DFT results

rhombohedral Mg2HgBeS4 [R3m, No. 160]
functional: r2SCAN
CBM effective mass: 0.26 m0

monoclinic Ac2Cs2SeS3 [Pm, No. 6], +0.8% uniaxial deformation along [100]
functional: r2SCAN
V/N: 36.3 Å³/atom

monoclinic InNaAg2I4 [P2/m, No. 10]
functional: PBEsol
bulk modulus B0: 28 GPa

Tl2MnCl5Br [I4mm]
functional: PBEsol
bulk modulus B0: 20 GPa

orthorhombic SnAlAgSc [Pmmm, No. 47]
functional: HSE06
V/N: 19.5 Å³/atom

orthorhombic AuLaPbSeTe2 [Cmcm, No. 63]
functional: HSE06
calculated energy band gap: 1.28 eV

Ga2BiSbO8 [Cmmm]
functional: r²SCAN+D4
CBM effective mass: 0.18 m0

monoclinic TiSnSi2O7 [C2, No. 5]
functional: MS-PBEl
formation enthalpy: -2.45 eV per atom

tetragonal ZnSrSi2N4 [I-4, No. 82], at the lattice parameters of CaZnSi2N4
functional: LDA
calculated smallest direct gap: 2.395 eV

CoCu2Sn2 [P3m1], at 16 GPa
functional: MACE-MPA-0 (machine-learned potential)
min. optical phonon freq. at Γ (imag. as negative): 109.2 cm⁻¹

Si7Ge9 [P3m1], +0.8% uniaxial strain along [0001]
functional: HISS
V/N: 21.3 Å³/atom

tetragonal MgIn2 [I4/mcm, No. 140]
functional: HSEsol
V/N: 24.3 Å³/atom

monoclinic In2S3 [C2/c, No. 15]
functional: PBEsol
formation enthalpy: -0.52 eV per atom
lab value: In2S3 (I41/amd): formation enthalpy = -82.8 kcal/mol (Knudsen mass spectrometry)

monoclinic Ta2YLaO8 [P2, No. 3], (001) biaxial strain, ε = +2.4%
functional: PBEsol
min. optical phonon freq. at Γ (imag. as negative): 72.54 cm⁻¹
average high-frequency dielectric constant: 4.689
static refractive index n(0) averaged over directions: 2.165

rhombohedral Zr2GeC [R3m, No. 160]
functional: HSE06
formation enthalpy: -0.91 eV per atom

tetragonal PtRh2Sc [P4/mmm, No. 123]
functional: BEEF-vdW
DOS within ~0.2 eV of EF: 0.900 states/eV per atom
mean Fermi speed: 4.213 10⁵ m/s
isotropic shear modulus μ (Hill approximation): 94.10 GPa
modulus of elasticity (Hill average): 240.6 GPa
second-order elastic constant C11: 269.7 GPa
second-order elastic constant C12: 133.1 GPa